Calculated properties

Q: What does SCAN give for tetragonal Bi2Ca5O2 (space group P4/mmm)?
A: The theoretical energy band gap is 0.78 eV.

Q: What does r2SCAN give for the (010) face of monoclinic InO3Ta (space group C2/m) (d_slab = 8.3 Å)?
A: The theoretical energy band gap is 2.03 eV.

Q: What does HSE06 give for a (100)-oriented slab of Cu5NiPt4 (~13 Å thick, indexed on the ordered crystal's axes, outermost Cu replaced by Co)?
A: The theoretical energy band gap is 0.00 eV.

Task: estimate the HSEsol result for the (100) face of monoclinic KMnF3 (potassium manganese trifluoride) (space group P21/m) (d_slab = 8.8 Å) (remark: not the ground state).
Answer: theoretical energy band gap 3.66 eV

Task: estimate the HSE06 result for trigonal SiTe (silicon monotelluride) (space group P-3m1).
Answer: theoretical energy band gap 0.00 eV
Measurements on SiTe (amorphous) find an optical gap of 1.24 eV (mobility edge to mobility edge transition, pump-probe reflectivity).

Task: estimate the HSE06 result for the (100) face of tetragonal MnScSi (space group P4/nmm) (d_slab = 9.4 Å).
Answer: theoretical energy band gap 0.00 eV

Task: estimate the HSE06 result for YAg2Al2 (space group Fmmm).
Answer: theoretical energy band gap 0.00 eV

Q: What does PBEsol give for the (110) face of tetragonal Rh4Sc5Sn (space group P4/mmm) (d_slab = 8.9 Å)?
A: The theoretical energy band gap is 0.00 eV.

Task: estimate the PBEsol result for a (101)-oriented slab of Al4AuPd (around 14 Å thick, {111} surface in the parent cubic setting, substitutional Ga on the outermost Al sites).
Answer: theoretical energy band gap 0.00 eV

Q: What does HSE06 give for a (001)-oriented slab of GeTe2 (germanium ditelluride) (~12 Å thick, outermost Te replaced by S)?
A: The theoretical energy band gap is 0.77 eV.

Q: What does HSE06 give for the (010) face of monoclinic Al2AsGaSb2 (space group Cm) (d_slab = 4.2 Å)?
A: The theoretical energy band gap is 2.10 eV.

Task: estimate the PBEsol+DMFT result for MgLa2FeSe6 (space group R-3).
Answer: theoretical energy band gap 0.00 eV

Task: estimate the HSE12 result for the (10-10) face of hexagonal V2W (space group P63/mmc) (d_slab = 4.2 Å).
Answer: theoretical energy band gap 0.00 eV

Q: What does HSE12s give for monoclinic AsMo3P6SbW (space group Cm)?
A: The theoretical energy band gap is 0.00 eV.

Task: estimate the HSE06 result for the (101) face of AuCu I (d_slab = 11.1 Å).
Answer: theoretical energy band gap 0.00 eV

Q: What does HSE12s give for the (101) surface of Mg2Y3 (space group P4/mmm) (10.9 Å film)?
A: The theoretical energy band gap is 0.00 eV.

Q: What does HSE06 give for the (110) surface of B2PAs (space group I-42d) (8.2 Å film)?
A: The theoretical energy band gap is 1.31 eV.

Q: What does HISS give for the (10-11) face of rhombohedral Cu2Sb3 (space group R-3c) (d_slab = 14.0 Å)?
A: The theoretical energy band gap is 0.00 eV.

Q: What does HSE06 give for the (100) face of tetragonal CaCr2O8Sr (space group I-4m2) (d_slab = 7.4 Å)?
A: The theoretical energy band gap is 4.21 eV.

Q: What does N12 give for the (110) face of tetragonal Mo2Ta3 (space group I4/mmm) (d_slab = 9.1 Å)?
A: The theoretical energy band gap is 0.00 eV.

Q: What does HSE06 give for the (110) face of tetragonal CuNb2Ti (space group P4mm) (d_slab = 4.6 Å)?
A: The theoretical energy band gap is 0.00 eV.

Q: What does PBE0 give for triclinic Ge6S3Se2Te (space group P1) (remark: doubtful)?
A: The theoretical energy band gap is 0.96 eV.

Task: estimate the PBEsol+D3(BJ) result for Ga5PAs2Sb2 (space group Cm).
Answer: theoretical energy band gap 0.15 eV

Q: What does HSE06 give for SrAuP (space group P63/mmc)?
A: The theoretical energy band gap is 0.00 eV.

Task: estimate the HSE06 result for orthorhombic NaC (sodium carbide) (space group Immm).
Answer: theoretical energy band gap 4.80 eV

Task: estimate the r2SCAN+SOC result for orthorhombic S3Sc4Sn (space group Cmmm).
Answer: theoretical energy band gap 0.00 eV

Task: estimate the HSE06 result for tetragonal BiLaO2Te (space group I4mm).
Answer: theoretical energy band gap 1.42 eV

Task: estimate the LAK result for orthorhombic MgS3Zn2 (space group Cmc21).
Answer: theoretical energy band gap 3.64 eV

Q: What does EV93 give for Co2AuCuSn4 (space group P-3m1)?
A: The theoretical energy band gap is 0.00 eV.

Q: What does LDA give for Zr4GaB (space group P4/mcc)?
A: The theoretical energy band gap is 0.00 eV.

Q: What does r2SCAN+SOC give for orthorhombic Ir2Rh (space group Immm)?
A: The theoretical energy band gap is 0.00 eV.

Task: estimate the HSE06 result for Ta3NbRu12 (space group Im-3m).
Answer: theoretical energy band gap 0.00 eV